First-principles data

crystal & case & method & remark & result \\
\hline
O vacancy near the interface in Al$_{2}$O$_{3}$/SiO$_{2}$/Si(001) & 2.6 Å into the amorphous SiO2 from interface 4, the lower (001) face of Si against SiO2, at a site bonded to 2 Si & HSE06 & one site in one model; a metastable level; the defect moves or rebonds away from this site; this method missed its lab check & ε$_{vert}$(+2→+1) − E$_{V}$(Si) 0.78 eV; energy gained by relaxing the defect in charge state +1 from the geometry of charge state +2 0.35 eV; mass-weighted distortion ΔQ (+2/+1) 3.4 amu^½ Å \\
O interstitial close to the Si(110)/SiO$_{2}$ interface & 3.2 Å into the amorphous SiO2 from interface 1, bonded to 2 Si at charge 0, bonded to 1 H + 1 Si at charge -2 & HSE06 & one site in one model; one charge is only metastable; its rebonding leaves an atom further out short of a bond; this method missed its lab check; includes rebonding & ε$_{vert}$(-1→0) − E$_{V}$(Si) 0.35 eV; energy gained by relaxing the defect in charge state 0 from the geometry of charge state -1 1.46 eV; mass-weighted distortion ΔQ (0/-1) 9.7 amu^½ Å \\